compound, symmetry, system, theory, thermopower at room temperature for electron doping of 10²⁰ cm⁻³ in the DOS scattering model [μV/K], "S (p = 10²⁰ cm⁻³, T = 300 K, τ⁻¹ ∝ DOS) [μV/K]"
chalcopyrite copper gallium telluride, "I-42d, tetragonal", "temperature: 300, doping: 20", scattering in proportion to the density of states in r2SCAN with spin-orbit coupling, 5, 47
Sr5Pb3, I4/mcm, "temperature: 300, doping: 20", scattering in proportion to the density of states in r2SCAN with spin-orbit coupling, -94, -91